Calculated properties

KAsBrF₃ (space group P1̄)
functional: r2SCAN meta-GGA
conduction-band density-of-states effective mass: 2.5 mₑ
300 K effective density of conduction-band states N_C: 1e+20 cm⁻³
energy separation to the next conduction band: 0.09 eV
valence-band hole effective mass: 6.3 mₑ
m*_DOS,h: 8.1 mₑ
effective valence band density of states (300 K): 5.8e+20 cm⁻³

Tl₅Sr₃Br₁₂ (space group P6̄2m)
functional: r2SCAN+rVV10
DOS at the Fermi level (SOC included): 0.41 per eV per atom

NaYZrS4 (space group P2/m)
functional: r2SCAN meta-GGA
conduction-band density-of-states effective mass: 1.1 mₑ
300 K effective density of conduction-band states N_C: 2.9e+19 cm⁻³
energy separation to the next conduction band: 0.97 eV
valence-band hole effective mass: 0.76 mₑ
m*_DOS,h: 1.6 mₑ
effective valence band density of states (300 K): 5.3e+19 cm⁻³

Y₂AuAl₆Si₄ (space group R3̄m)
functional: r2SCAN meta-GGA
bulk elastic modulus: 90 GPa